Calculated properties

formula  space group  case  functional  remark  result
tetragonal CoTi₂Ge₂  P4/mbm  (100) slab, film thickness 12.1 Å  r²SCAN  -  average nearest-neighbor distance ⟨dNN⟩ 2.415 Å; separation of the film's two opposite outermost atomic planes 11.49 Å; minimum nearest-neighbour distance 2.277 Å
tetragonal CuAl₂AsSe₂  I4̄m2  (100) slab, film thickness 5.9 Å  PET-OMat-S (machine-learned potential)  -  specific surface energy 0.56 J m-2
VHf4TaC6  P1  neutral Hf vacancy (site 4 of 4), 36-atom cell, from the pure elements  PBEsol  -  formation energy 7.88 eV
Sc3Ru2In3  P31m  -  HSE12s  -  electronic DOS in a window of about ±0.4 eV centered on the Fermi energy 0.535 states/eV per atom
LaYNi2Ge4  Amm2  (110) surface, 7.4 Å film  r²SCAN  -  average nearest-neighbor distance ⟨dNN⟩ 2.488 Å; separation of the film's two opposite outermost atomic planes 6.019 Å; minimum nearest-neighbour distance 2.242 Å
B8 aluminum arsenide  -  point defect Na_Al, doped with 6.25% sodium  WC  -  electronic DOS in a window of about ±0.4 eV centered on the Fermi energy 0.338 states/eV per atom
MnFe3CoPd2Ni  C2/m  -  MACE-MPA-0 (machine-learned potential)  -  K0 152 GPa
rhombohedral GeTiTe₃  R3̄  two-dimensional (2D) nanosheet, 1L  rMS-RPBEl  doubtful: it includes the strain energy of another functional's geometry  E_f -0.42 eV atom⁻¹